Relaxed structures from a DFT study of interstitial Ag near the interface of amorphous HfO2 on amorphous InGaZn4O7

They can include metastable forms and reference structures, such as a clean host or a free molecule. Learned potentials proposed many of the starting structures, and made any amorphous part.

A periodic cell (AgGa11Hf40In11O157Zn44, charge +3), relaxed in HSE06:
264
Lattice="11 0 0 0 11 0 0 0 26.5684" pbc="T T T"
O 4.67 8.413 0.15
O 2.873 6.408 0.571
O 0.247 7.407 0.595
Zn 5.645 1.594 0.99
In 1.108 2.582 0.961
O 1.954 10.034 1.017
O 9.7 9.457 1.11
Zn 0.097 10.743 1.062
Zn 2.766 8.312 1.238
O 5.758 5.01 1.353
Zn 9.591 5 1.426
O 5.232 10.664 1.417
O 0.639 4.592 1.544
In 7.846 10.299 1.61
Ag 6.809 7.048 1.734
Zn 3.326 0.106 1.947
Zn 4.271 6.037 1.949
O 10.713 1.427 2.14
O 2.535 1.891 2.33
Zn 10.3 7.897 2.298
O 8.913 6.528 2.452
O 8.695 3.722 2.614
O 5.49 2.478 2.698
Zn 6.714 4.042 2.715
O 3.892 7.775 2.856
Ga 9.141 2.012 3.036
Zn 5.186 9.188 2.969
O 7.768 0.813 3.062
O 7.103 9.046 3.143
Zn 1.46 5.175 3.171
O 3.441 5.318 3.596
Zn 0.946 1.834 3.75
In 3.69 3.169 3.667
O 0.243 6.504 3.834
O 4.079 10.683 3.846
Zn 5.845 0.889 4.032
O 10.262 9.113 4.021
In 8.932 5.667 4.285
O 1.668 3.518 4.359
O 6.974 4.835 4.521
O 10.023 1.829 4.686
Ga 3.465 7.004 4.672
Zn 8.233 8.883 4.727
O 2.204 8.482 4.781
Zn 10.246 10.89 4.831
Ga 0.452 7.959 4.897
O 1.371 0.365 5.1
Ga 2.87 10.159 5.13
O 4.814 2.306 5.196
O 5.017 7.529 5.521
Zn 6.285 3.452 5.664
O 8.186 7.167 5.677
Zn 1.016 4.708 5.835
O 9.982 4.954 5.906
Zn 6.392 6.239 5.971
O 6.118 10.969 5.998
O 8.863 10.303 6.09
Zn 9.581 3.057 6.249
O 2.395 6.092 6.204
Ga 1.195 1.436 6.648
Zn 5.444 9.1 6.631
Zn 4.642 1.147 6.747
O 7.763 2.455 6.727
O 0.033 7.879 6.666
O 3.595 9.929 6.821
Ga 7.671 0.534 6.858
O 0.498 3.09 6.936
O 5.433 4.735 6.968
In 9.414 6.579 7.391
O 2.811 1.282 7.477
Zn 3.686 5.33 7.519
Zn 10.251 9.592 7.452
O 0.001 0.425 7.633
Zn 1.752 7.479 7.764
O 7.762 5.462 8.139
O 6.328 8.375 8.249
O 5.264 2.04 8.425
In 6.586 3.688 8.487
Ga 2.69 10.535 8.454
O 7.639 0.261 8.663
Zn 0.685 3.956 8.742
O 10.828 5.706 8.725
O 1.397 9.208 8.697
O 3.397 6.938 8.842
O 9.379 8.412 8.765
O 2.649 4.209 8.908
Zn 3.341 2.397 9.179
Zn 4.638 8.379 9.345
Ga 0.233 0.983 9.399
Zn 5.729 0.584 9.607
In 6.783 6.475 9.63
O 4.185 10.272 9.596
O 2.011 0.777 9.838
O 10.716 2.658 9.803
In 7.699 9.38 9.759
O 5.371 4.936 10.051
In 10.958 9.036 10.327
O 10.07 10.942 10.318
Zn 8.271 1.367 10.401
O 7.376 3.134 10.431
In 3.329 5.537 10.477
Ga 10.325 5.987 10.463
O 6.075 8.046 10.77
O 8.48 6.163 10.896
O 4.084 2.107 11.001
O 0.568 7.209 11.015
O 6.917 0.014 11.054
Zn 5.579 3.355 11.383
In 3.317 0.003 11.513
O 8.941 8.923 11.469
Zn 8.472 4.302 11.621
O 10.473 4.605 11.698
Zn 10.8 2.662 11.765
O 1.567 9.838 11.903
O 3.72 6.977 12.006
O 2.343 4.618 12.109
Zn 2.066 7.993 12.15
Zn 9.405 10.669 12.221
O 9.105 1.641 12.27
Zn 2.773 2.678 12.414
Zn 8.329 7.437 12.535
Ga 5.187 7.988 12.481
O 4.709 9.761 12.567
Zn 6.369 10.812 12.907
O 1.032 1.876 13.001
Zn 0.591 5.449 13.09
O 5.158 4.022 13.181
O 3.74 0.978 13.423
O 6.535 7.068 13.365
O 8.206 4.133 13.551
Zn 3.503 5.093 13.662
O 1.383 7.147 13.746
Zn 1.022 10.916 13.699
O 6.557 1.631 13.764
Ga 8.278 2.302 13.826
Zn 6.514 5.124 13.929
O 9.539 6.704 13.889
O 10.19 10.018 13.861
Zn 10.742 8.165 14.296
O 7.146 9.612 14.267
O 2.978 3.21 14.455
Zn 4.062 10.276 14.581
Hf 4.829 2.238 14.677
O 10.944 4.302 14.66
O 4.493 8.227 14.736
O 2.162 9.767 14.881
Hf 1.15 2.726 15.018
O 9.283 1.555 15.17
Hf 9.28 5.295 15.339
O 3.089 5.783 15.445
Hf 2.55 7.741 15.383
Hf 8.72 10.36 15.354
Hf 6.485 7.87 15.472
O 0.959 0.901 15.639
O 7.253 5.925 15.586
O 4.77 0.683 15.997
O 5.132 3.776 16.049
O 0.61 7.973 16.13
O 8.439 8.383 16.099
O 8.202 3.81 16.256
O 7.534 0.477 16.563
O 10.224 10.033 16.602
O 1.832 3.33 16.866
Hf 1.28 10.281 16.857
O 5.358 6.52 17.008
O 5.861 9.081 16.996
Hf 3.399 4.639 17.099
O 9.79 6.048 17.146
Hf 8.748 2.085 17.183
O 2.856 8.741 17.178
Hf 6.577 4.72 17.343
Hf 10.038 8.067 17.407
Hf 5.829 0.041 17.644
O 1.907 0.667 18.128
O 10.244 3.513 18.101
Hf 4.45 7.916 18.133
O 10.106 1.031 18.326
O 7.228 2.82 18.294
O 2.955 6.18 18.344
O 4.872 4.226 18.514
Hf 0.888 2.278 18.553
O 0.284 9.37 18.627
O 7.678 5.835 18.796
O 8.747 8.637 18.945
O 4.664 9.862 18.926
O 7.439 0.19 19.029
O 5.052 1.461 19.214
Hf 9.566 5.088 19.215
O 2.282 3.721 19.32
O 0.287 6.798 19.397
Hf 9.331 10.591 19.595
O 5.598 7.386 19.77
Hf 4.17 3.186 20.089
Hf 1.849 5.637 20.081
Hf 7.164 1.943 20.211
Hf 7.642 7.543 20.188
Hf 1.012 8.708 20.333
O 8.579 3.62 20.402
Hf 4.314 10.913 20.542
O 0.568 1.942 20.576
O 2.711 7.547 20.655
O 2.353 10.245 20.652
O 8.921 1.124 20.836
O 10.886 4.617 20.801
O 8.989 6.366 20.986
O 5.892 3.308 21.138
O 10.851 10.281 21.081
O 3.603 5.007 21.159
O 3.321 1.588 21.283
O 6.134 0.487 21.409
O 8.383 9.504 21.372
Hf 9.925 2.735 21.593
Hf 4.677 7.317 21.589
O 4.739 9.379 21.822
Hf 1.518 0.66 21.857
O 6.731 7.908 22.059
O 10.981 7.952 22.092
O 1.393 5.904 22.306
Hf 10.249 5.886 22.496
O 5.768 5.821 22.569
Hf 6.666 9.983 22.581
O 7.964 2.501 22.802
Hf 9.929 9.742 22.913
O 10.735 1.069 22.974
O 1.771 3.223 23.041
Hf 6.537 3.997 22.965
Hf 2.965 4.687 23.093
O 1.471 9.781 23.156
O 10.332 3.925 23.316
O 3.601 7.165 23.308
Hf 1.621 7.718 23.428
O 8.192 5.38 23.489
O 4.588 3.431 23.566
O 8.294 10.734 23.698
O 8.901 8.011 23.822
Hf 7.039 7.037 23.931
O 2.245 1.046 23.958
O 5.84 0.563 24.177
O 5.893 8.786 24.286
Hf 0.459 2.383 24.412
Hf 4.177 1.643 24.507
O 0.137 6.754 24.509
Hf 7.87 1.481 24.65
O 2.531 5.616 24.836
O 6.959 3.36 24.988
Zn 8.978 4.228 24.962
O 10.716 9.583 24.95
O 5.655 5.992 25.166
O 2.33 8.39 25.229
Hf 1.8 10.379 25.193
O 9.545 2.305 25.306
Hf 3.978 7.063 25.414
O 3.769 10.856 25.559
O 1.154 3.671 25.798
Hf 9.803 8.009 25.792
Hf 5.606 10.03 25.907
O 0.813 0.965 26.114
Zn 5.643 4.239 26.148
O 4.532 2.519 26.226
O 9.757 5.5 26.172
Hf 0.997 5.706 26.245
O 7.728 7.654 26.156
O 7.553 9.086 26.281
O 7.133 0.59 26.504

A periodic cell (AgGa11Hf40In11O157Zn44, charge +3), relaxed in HSE06:
264
Lattice="11 0 0 0 11 0 0 0 26.5684" pbc="T T T"
O 4.638 8.549 0.035
O 7.706 8.428 0.066
O 3.091 6.51 0.451
O 10.853 6.909 0.682
In 1.514 2.668 0.776
Ag 6.955 6.813 0.898
Zn 9.428 5.388 0.986
O 9.869 9.489 1.042
O 1.969 10.052 1.141
Zn 0.184 10.877 1.05
Zn 2.99 8.435 1.172
Zn 6.12 1.587 1.291
O 1.447 4.622 1.427
O 5.396 10.709 1.425
O 5.992 5.161 1.513
In 7.957 10.253 1.48
Zn 3.453 0.162 1.818
Zn 4.277 6.074 1.929
O 10.981 1.648 1.984
O 7.956 1.257 2.169
O 8.501 6.785 2.292
Zn 10.167 7.998 2.307
O 2.72 1.921 2.353
O 8.936 4.075 2.425
Ga 9.357 2.272 2.663
Zn 6.88 4.033 2.831
O 4.101 7.831 2.831
O 5.617 2.546 2.981
Zn 5.343 9.269 2.959
Zn 1.412 5.245 3.19
O 7.205 9.516 3.282
O 3.473 5.415 3.606
Zn 1.048 1.878 3.653
In 3.688 3.284 3.69
O 0.046 6.581 3.663
O 4.053 10.665 3.839
O 10.258 9.192 3.999
In 8.94 5.758 4.146
Zn 5.515 0.927 4.25
O 1.64 3.602 4.327
O 9.925 1.915 4.441
O 7.09 4.814 4.592
Ga 3.565 7.066 4.63
Zn 10.186 0.011 4.734
O 2.195 8.45 4.651
Ga 0.424 7.987 4.827
Zn 8.234 8.967 4.782
O 1.335 0.413 5.054
Ga 2.805 10.152 5.081
O 4.618 2.411 5.339
O 8.232 7.217 5.607
O 5.068 7.527 5.575
Zn 6.223 3.46 5.656
O 9.997 5.01 5.802
Zn 1.015 4.712 5.864
O 6.054 0.052 6.053
Zn 9.531 3.111 6.058
Zn 6.473 6.251 6.1
O 8.87 10.421 6.077
O 2.371 6.122 6.205
Ga 1.175 1.435 6.637
O 0.042 7.91 6.601
O 7.743 2.5 6.697
Zn 5.383 9.134 6.661
O 3.494 9.881 6.785
Ga 7.652 0.599 6.877
Zn 4.596 1.21 6.857
O 0.431 3.075 6.876
O 5.401 4.732 6.965
In 9.432 6.596 7.337
Zn 10.242 9.614 7.418
O 2.765 1.268 7.513
Zn 3.661 5.332 7.51
O 0.022 0.409 7.642
Zn 1.799 7.52 7.698
O 7.677 5.571 8.025
O 6.319 8.437 8.252
O 5.247 2.072 8.491
In 6.568 3.721 8.482
Ga 2.656 10.527 8.46
O 7.631 0.3 8.672
Zn 0.639 3.927 8.706
O 10.757 5.661 8.698
O 9.376 8.425 8.721
O 1.389 9.184 8.697
O 3.409 6.942 8.837
O 2.608 4.205 8.892
Zn 3.296 2.402 9.23
Ga 0.222 0.965 9.412
Zn 4.638 8.387 9.368
In 6.781 6.491 9.639
O 4.17 10.281 9.579
Zn 5.711 0.6 9.654
In 7.705 9.399 9.747
O 10.702 2.64 9.803
O 1.997 0.766 9.87
O 5.364 4.945 10.036
In 10.95 9.007 10.317
O 10.06 10.915 10.316
Zn 8.265 1.384 10.408
O 7.376 3.158 10.412
In 3.306 5.542 10.463
Ga 10.32 5.96 10.45
O 6.066 8.045 10.778
O 8.474 6.144 10.876
O 4.083 2.096 11.022
O 0.575 7.176 10.989
O 6.924 0.011 11.063
Zn 5.573 3.367 11.374
O 8.94 8.898 11.455
In 3.304 10.984 11.531
Zn 8.466 4.296 11.641
O 10.466 4.593 11.699
Zn 10.798 2.653 11.77
O 1.559 9.809 11.902
O 3.723 6.953 12.027
O 2.331 4.606 12.084
Zn 2.059 7.969 12.161
Zn 9.407 10.649 12.222
O 9.102 1.629 12.271
Zn 2.767 2.672 12.422
Zn 8.333 7.425 12.546
Ga 5.187 7.975 12.512
O 4.715 9.752 12.557
Zn 6.375 10.795 12.92
O 1.028 1.855 12.999
Zn 0.564 5.451 13.103
O 5.159 4.019 13.169
O 3.731 0.952 13.44
O 6.547 7.056 13.377
O 8.204 4.117 13.562
Zn 3.504 5.104 13.621
Zn 1.022 10.892 13.713
O 6.556 1.621 13.764
Ga 8.281 2.284 13.841
O 1.389 7.135 13.76
Zn 6.508 5.11 13.947
O 9.56 6.675 13.882
O 10.193 9.995 13.861
Zn 10.75 8.145 14.327
O 7.157 9.61 14.283
O 2.975 3.203 14.441
Zn 4.074 10.268 14.602
Hf 4.829 2.223 14.674
O 10.941 4.283 14.664
O 4.514 8.232 14.734
O 2.172 9.745 14.888
Hf 1.149 2.705 15.014
O 9.286 1.531 15.179
Hf 9.282 5.279 15.353
O 3.117 5.775 15.412
Hf 2.571 7.73 15.406
Hf 8.736 10.342 15.369
Hf 6.489 7.858 15.514
O 0.973 0.879 15.641
O 7.261 5.91 15.596
O 4.789 0.684 16.016
O 5.139 3.769 16.021
O 8.466 8.356 16.097
O 0.636 7.948 16.154
O 8.21 3.786 16.257
O 7.553 0.449 16.589
O 10.251 10.008 16.614
O 1.853 3.305 16.851
Hf 1.304 10.267 16.873
O 5.375 6.549 17.017
O 5.883 9.077 17.04
Hf 3.41 4.617 17.054
Hf 8.747 2.068 17.217
O 9.808 6.033 17.163
O 2.885 8.745 17.19
Hf 6.585 4.702 17.35
Hf 10.061 8.058 17.435
Hf 5.849 0.041 17.672
O 1.937 0.658 18.13
O 10.275 3.48 18.054
Hf 4.456 7.909 18.195
O 10.122 1.012 18.34
O 7.255 2.837 18.332
O 2.97 6.174 18.288
O 4.87 4.227 18.472
Hf 0.915 2.268 18.551
O 0.312 9.376 18.665
O 7.666 5.797 18.771
O 8.737 8.642 18.919
O 4.677 9.878 18.957
O 7.463 0.232 19.063
O 5.102 1.468 19.247
Hf 9.545 5.037 19.174
O 2.309 3.745 19.301
O 0.358 6.842 19.42
Hf 9.346 10.578 19.6
O 5.582 7.336 19.839
Hf 1.908 5.683 20.031
Hf 4.186 3.183 20.058
Hf 7.632 7.546 20.195
Hf 7.193 1.942 20.311
O 8.659 3.57 20.389
Hf 1.048 8.73 20.378
O 0.588 1.922 20.553
O 2.782 7.545 20.567
Hf 4.351 10.937 20.577
O 10.932 4.611 20.752
O 9.048 6.364 20.843
O 2.397 10.247 20.758
O 8.956 1.083 20.899
O 5.907 3.453 21.075
O 10.832 10.27 21.102
O 3.32 1.646 21.19
O 3.619 4.999 21.254
O 8.314 9.393 21.32
O 6.16 0.472 21.474
Hf 10.009 2.689 21.592
Hf 4.661 7.297 21.704
O 4.859 9.33 21.745
Hf 1.575 0.719 21.926
O 6.739 7.663 22.121
O 10.911 7.927 22.136
Hf 10.268 5.833 22.336
O 1.405 5.918 22.32
Hf 6.706 9.857 22.548
O 7.77 2.482 22.702
O 1.577 3.092 22.9
Hf 6.472 4.024 22.948
O 10.784 1.107 23.046
Hf 9.989 9.801 22.964
Hf 2.861 4.505 23.097
O 8.027 5.414 23.14
O 1.311 9.76 23.172
O 10.209 3.972 23.261
O 5.356 5.959 23.337
O 3.477 7.714 23.277
Hf 1.484 7.697 23.528
O 4.537 3.371 23.567
O 8.288 10.781 23.575
O 2.485 0.844 23.823
O 8.804 8.15 23.942
Hf 7.173 6.961 24.122
O 5.709 0.631 24.29
O 5.964 8.778 24.342
Hf 0.409 2.503 24.541
Hf 7.745 1.456 24.555
O 0.069 6.706 24.637
O 2.614 5.745 24.685
Hf 4.037 1.841 24.852
O 6.995 3.506 24.917
Zn 9.005 4.266 24.889
O 10.71 9.558 24.978
Hf 1.806 10.407 25.144
O 9.422 2.252 25.18
Hf 4.098 7.226 25.192
O 2.238 8.388 25.355
O 2.4 2.985 25.466
O 8.665 6.022 25.778
O 5.915 6.297 25.783
Hf 9.72 8.025 25.816
O 3.694 0.019 25.857
O 0.083 4.113 25.893
Hf 5.577 10.184 25.864
O 0.789 0.975 26.021
O 7.319 0.241 26.268
Zn 5.828 4.231 26.279
Hf 1.243 5.742 26.269
O 5.005 2.504 26.538

A periodic cell (AgGa11Hf40In11O157Zn44, charge +2, net moment 1 μB), relaxed in HSE06:
264
Lattice="11 0 0 0 11 0 0 0 26.5684" pbc="T T T"
O 7.621 8.711 0.036
O 4.684 8.523 0.15
O 2.992 6.581 0.54
In 1.533 2.686 0.743
O 10.774 6.955 0.655
Ag 6.808 7.018 0.922
Zn 9.238 5.524 1.053
O 9.882 9.527 1.076
Zn 0.209 10.897 1.055
Zn 6.152 1.62 1.249
O 1.996 10.082 1.196
Zn 2.992 8.471 1.291
O 1.414 4.626 1.419
O 5.419 10.729 1.444
O 5.911 5.165 1.463
In 7.978 10.317 1.513
Zn 3.495 0.2 1.812
Zn 4.268 6.076 1.945
O 10.987 1.688 1.97
O 7.966 1.288 2.233
O 2.732 1.948 2.332
Zn 10.186 8.022 2.33
O 8.9 4.11 2.438
O 8.555 6.856 2.407
Ga 9.368 2.322 2.663
Zn 6.832 4.116 2.8
O 4.127 7.84 2.886
O 5.629 2.56 2.962
Zn 5.365 9.29 2.965
Zn 1.442 5.253 3.182
O 7.209 9.598 3.337
Zn 1.066 1.898 3.631
O 3.482 5.424 3.634
In 3.714 3.286 3.683
O 0.125 6.6 3.689
O 4.08 10.694 3.844
O 10.286 9.215 4.03
Zn 5.579 0.935 4.219
In 8.951 5.784 4.162
O 1.665 3.605 4.333
O 9.952 1.946 4.442
O 7.08 4.843 4.597
Zn 10.196 0.04 4.726
Ga 3.579 7.076 4.658
O 2.228 8.48 4.699
Ga 0.459 8.006 4.844
Zn 8.257 8.975 4.787
O 1.361 0.443 5.052
Ga 2.834 10.189 5.083
O 4.648 2.405 5.331
Zn 6.235 3.47 5.644
O 8.237 7.241 5.645
O 5.07 7.531 5.625
Zn 1.026 4.729 5.849
O 10.005 5.028 5.808
O 6.086 0.061 6.055
Zn 9.544 3.128 6.054
Zn 6.483 6.254 6.096
O 8.897 10.448 6.086
O 2.381 6.132 6.223
Ga 1.19 1.46 6.63
O 0.058 7.922 6.616
O 7.76 2.519 6.707
Zn 5.415 9.157 6.664
Zn 4.603 1.201 6.844
O 3.539 9.95 6.79
Ga 7.672 0.617 6.882
O 0.441 3.096 6.879
O 5.412 4.734 6.976
In 9.441 6.612 7.345
Zn 10.252 9.629 7.408
O 2.773 1.306 7.525
Zn 3.677 5.344 7.518
O 0.054 0.416 7.642
Zn 1.809 7.523 7.707
O 7.692 5.574 8.045
O 6.332 8.456 8.268
O 5.26 2.072 8.484
In 6.585 3.721 8.477
Ga 2.671 10.55 8.461
O 7.651 0.314 8.679
Zn 0.65 3.94 8.704
O 10.765 5.672 8.704
O 9.393 8.444 8.725
O 1.419 9.193 8.703
O 3.424 6.95 8.843
O 2.616 4.22 8.905
Zn 3.316 2.418 9.224
Ga 0.237 0.975 9.409
Zn 4.646 8.396 9.38
In 6.782 6.495 9.647
O 4.179 10.29 9.589
Zn 5.72 0.608 9.654
In 7.712 9.406 9.749
O 10.707 2.648 9.795
O 2.007 0.773 9.878
O 5.371 4.948 10.048
In 10.961 9.017 10.306
O 10.076 10.925 10.32
Zn 8.272 1.386 10.406
O 7.382 3.16 10.414
In 3.317 5.55 10.474
Ga 10.323 5.967 10.453
O 6.076 8.049 10.789
O 8.48 6.15 10.881
O 4.091 2.105 11.02
O 0.575 7.186 10.988
O 6.927 0.016 11.064
Zn 5.577 3.372 11.378
O 8.946 8.904 11.453
In 3.31 10.984 11.53
Zn 8.471 4.3 11.636
O 10.472 4.593 11.693
Zn 10.793 2.651 11.762
O 1.56 9.813 11.903
O 3.72 6.984 11.996
O 2.342 4.612 12.1
Zn 2.054 7.972 12.162
Zn 9.418 10.651 12.223
O 9.1 1.627 12.272
Zn 2.762 2.666 12.411
Zn 8.335 7.434 12.545
Ga 5.186 7.974 12.523
O 4.722 9.755 12.566
Zn 6.383 10.794 12.922
O 1.024 1.844 12.979
Zn 0.578 5.433 13.101
O 5.154 4.013 13.18
O 3.726 0.946 13.433
O 6.553 7.046 13.37
O 8.2 4.109 13.552
Zn 3.49 5.057 13.674
Zn 1.028 10.874 13.705
O 6.553 1.617 13.771
Ga 8.278 2.279 13.844
O 1.391 7.119 13.756
Zn 6.509 5.106 13.937
O 9.554 6.669 13.882
O 10.193 9.979 13.861
Zn 10.75 8.13 14.33
O 7.165 9.594 14.274
O 2.957 3.178 14.429
O 10.931 4.266 14.648
Zn 4.074 10.254 14.593
Hf 4.818 2.213 14.682
O 4.516 8.197 14.71
O 2.18 9.72 14.877
Hf 1.13 2.679 15.003
O 9.296 1.523 15.173
Hf 9.275 5.264 15.346
Hf 2.575 7.708 15.401
Hf 8.738 10.323 15.371
O 3.087 5.747 15.452
Hf 6.496 7.842 15.508
O 0.974 0.844 15.614
O 7.256 5.894 15.59
O 4.78 0.66 16.004
O 5.101 3.749 16.036
O 8.465 8.341 16.099
O 8.194 3.769 16.239
O 0.64 7.932 16.15
O 7.545 0.44 16.569
O 10.252 9.984 16.612
O 1.822 3.275 16.829
Hf 1.305 10.245 16.865
O 5.376 6.534 17.008
O 5.876 9.064 17.02
Hf 3.371 4.595 17.115
O 9.806 6.016 17.146
Hf 8.739 2.059 17.206
O 2.89 8.725 17.179
Hf 6.573 4.687 17.35
Hf 10.072 8.032 17.442
Hf 5.843 0.026 17.668
O 1.925 0.644 18.113
O 10.254 3.471 18.051
Hf 4.461 7.885 18.182
O 10.116 0.993 18.316
O 7.236 2.809 18.312
O 2.973 6.173 18.335
Hf 0.888 2.246 18.542
O 4.867 4.214 18.487
O 0.317 9.354 18.66
O 7.661 5.78 18.755
O 8.742 8.625 18.917
O 7.461 0.2 19.04
O 4.679 9.847 18.953
O 5.086 1.433 19.219
O 2.299 3.741 19.231
Hf 9.539 5.042 19.18
O 0.327 6.812 19.395
Hf 9.347 10.559 19.596
O 5.585 7.338 19.833
Hf 4.161 3.157 20.061
Hf 1.864 5.635 20.076
Hf 7.634 7.57 20.22
Hf 7.188 1.914 20.283
O 8.644 3.565 20.37
Hf 1.031 8.705 20.387
O 0.572 1.915 20.541
O 2.735 7.501 20.64
Hf 4.336 10.912 20.567
O 2.38 10.221 20.732
O 10.917 4.607 20.76
O 8.957 1.07 20.862
O 9.02 6.357 20.859
O 5.894 3.377 21.057
O 10.832 10.255 21.1
O 3.298 1.614 21.157
O 3.538 4.888 21.244
O 8.322 9.416 21.321
O 6.15 0.457 21.446
Hf 9.975 2.682 21.596
Hf 4.655 7.301 21.687
O 4.811 9.341 21.791
Hf 1.555 0.696 21.909
O 6.737 7.757 22.119
O 10.907 7.895 22.122
Hf 10.228 5.825 22.389
O 1.392 5.865 22.356
Hf 6.675 9.891 22.596
O 7.847 2.466 22.665
O 1.6 3.049 22.886
Hf 6.486 3.99 22.905
O 5.516 5.828 22.925
O 10.783 1.082 23.038
Hf 9.968 9.774 22.961
Hf 2.86 4.468 23.137
O 8.124 5.397 23.181
O 1.312 9.708 23.163
O 10.236 3.937 23.266
O 3.518 7.545 23.341
Hf 1.491 7.651 23.522
O 4.56 3.333 23.557
O 8.295 10.773 23.597
O 2.514 0.79 23.781
O 8.751 8.14 23.944
Hf 7.1 6.919 24.051
O 5.758 0.542 24.247
O 5.923 8.745 24.358
Hf 0.42 2.489 24.525
Hf 7.778 1.478 24.562
O 0.019 6.702 24.597
Hf 4.076 1.777 24.828
O 2.592 5.696 24.764
O 7.011 3.484 24.882
Zn 9.012 4.298 24.915
O 10.671 9.569 24.971
Hf 1.817 10.394 25.119
O 9.448 2.258 25.199
Hf 4.021 7.235 25.329
O 2.426 2.912 25.424
O 2.189 8.385 25.355
O 5.741 6.157 25.506
O 0.123 4.107 25.841
O 8.562 6.086 25.829
Hf 9.614 8.097 25.829
O 3.74 10.94 25.818
Hf 5.675 10.134 25.895
O 0.809 0.954 26.011
Zn 5.794 4.262 26.223
O 7.296 0.401 26.313
Hf 1.164 5.776 26.287
O 5.01 2.494 26.488
